First-principles data

compound  symmetry  case  method  remark  result
2H-AlN  -  Hg-for-Al substitution (HgAl), charge 0, spin 1/2, about C3v symmetry, nucleus: N with 4 Al at 1.89 Å, 2.86 Å from the atom with the most spin, mean of 3 alike  r2SCAN on HSE06 geometries  in a test radical the isotropic part was over 25% off the all-electron value  isotropic hyperfine parameter A_iso of ¹⁴N 3.69 MHz; ¹⁴N dipolar HFCC A_dip (A∥ = A_iso + 2A_dip) 2.23 MHz
aqueous-phase oxidation of the germanium–silicon bond in GeH(SiH3)(OH)-SiH3 (a model cluster for SiGe) using H2O2 as the oxidant along with NH3  -  3 further explicit waters, etchant at 1 mol/L, its parts already together, multistep oxidation  r2SCAN-D4/SMD//B3LYP-D4  this method missed its lab check  G_rel of the reactant complex (RC) at 25 °C, with the infinitely separated reactants set to zero 18.9 kJ mol⁻¹; ΔG_TS1 referenced to the separate reactants (Si–O bond making and H transfer, T = 25 °C) 44.8 kJ mol⁻¹; ΔG (separated reactants → intermediate, bond uncleaved, T = 25 °C) 34.3 kJ mol⁻¹; Gibbs energy of the second transition state relative to the separated reactants (Ge-O forms, Ge-Si breaks, O-O breaks and 2 H transfers, 25 °C) 28.2 kJ/mol; Gibbs free energy of the product complex relative to the separated reactants at 25 °C -423.4 kJ mol⁻¹
gaseous NEtMe  -  name: ethylmethylaminyl radical  binary-encounter-Bethe (BEB) theory on G0W0 levels//ωB97X-D3(BJ)  this method missed its lab check  peak total electron-impact ionisation cross-section 11.1 Å²
zincblende InP  -  interstitial In (In(i)), in its lowest form at each charge  HSE06  -  isotropic elastic dipole in charge state +1 with the Fermi level at the VBM (positive for lattice expansion) 13.8 eV
bare anatase TiO2(101)  -  reaction AlMe2(OiPr) → AlMe(OiPr)* + Me* (dissociative adsorption), 1.16 nm² cell  r2SCAN+rVV10  -  E_HOMO − E_vac of the slab before the reaction step -7.85 eV; energy of the slab's lowest unoccupied state relative to the vacuum level before reaction -4.97 eV; change in outward dipole moment per cell from the initial surface to the transition state 0.58 e Å
α-cristobalite SiO2(101) with 4.9 single Si-OH groups per nm²  -  reaction O-SbCl2* + H2S → O-SbCl(SH)* + HCl (co-reactant's ligand exchange; following O-H* + SbCl3 → O-SbCl2* + HCl; the grafted Sb is bonded to one O of the surface), 1.63 nm² cell  transition-state theory on HSE06-D3(BJ)//r2SCAN+rVV10  r2SCAN+rVV10 missed its lab check on barriers; a higher saddle may lie on the way; the products lie above the transition state  common logarithm of the barrier-crossing frequency per free site, in s⁻¹, from the gas at 1 Torr and 100 °C -1.5; common logarithm of the barrier-crossing frequency per free site, in s⁻¹, from the gas at 1 Torr and 200 °C -0.9; common logarithm of the barrier-crossing frequency per free site, in s⁻¹, from the gas at 1 Torr and 300 °C -0.4; common logarithm of the barrier-crossing frequency per free site, in s⁻¹, from the gas at 1 Torr and 400 °C -0.1; common logarithm of the rate constant in s⁻¹ for the adsorbed reactant to cross the barrier at 100 °C 2.2; common logarithm of the rate constant in s⁻¹ for the adsorbed reactant to cross the barrier at 200 °C 4.0
1T-HfS2  P-3m1  C on Hf's site  HSE06  -  d_min(C–S), q = +2 1.72 Å; off-center displacement of C (charge state +2) 1.42 Å; d_min(C–S), q = 0 1.72 Å; off-center displacement of C (charge state 0) 1.26 Å; d_min(C–S), q = -2 1.79 Å; off-center displacement of C (charge state -2) 1.53 Å
bare Re(0001)  -  ordered monolayer of the carboxylic acid C9H18O2 (R-COOH → RCOO* + ½ H2, R = octyl), 3.81 molecules per nm², 1 per cell  rev-vdW-DF2  this kind of calculation missed its lab check  ML thickness (top atom of uncoated substrate to top atom of film, leaving out H) 9.4 Å